Within HISS, the F_O defect in a-In-Ga-Zn-O with a cation ratio of In:Ga:Zn = 10:1:1 (remark: a learned potential made the glass; not checked against measurements; the sites that gave a value needn't be typical) is found to have a standard deviation over sites of the reaction energy of filling the O vacancy (from ½F2, charge 0 when empty and +1 when filled, Fermi level at the conduction band minimum) of 0.66 eV.
Within HISS, substitutional Cl on the O site in amorphous Ga-Zn-O (Ga:Zn = 1:2) (remark: a learned potential made the glass; not checked against measurements) is found to have a standard deviation over sites of the reaction energy of filling the O vacancy (from ½Cl2, charge 0 when empty and +1 when filled, Fermi level at the conduction band minimum) of 0.11 eV and a standard deviation over sites of the reaction energy of filling the O vacancy (from ½Cl2, charge +2 when empty and +1 when filled, Fermi level at the conduction band minimum) of 0.40 eV.
Cl on O's site in amorphous InGaZnO4 (cooled at 270 K/ps) was studied in DFT-HSE06 (remark: a learned potential made the glass; not checked against measurements), where its standard deviation over sites of the reaction energy of filling the O vacancy (from ½Cl2, charge 0 when empty and +1 when filled, Fermi level at the conduction band minimum) equals 0.59 eV and its standard deviation over sites of the reaction energy of filling the O vacancy (from ½Cl2, charge +2 when empty and +1 when filled, Fermi level at the conduction band minimum) equals 1.12 eV.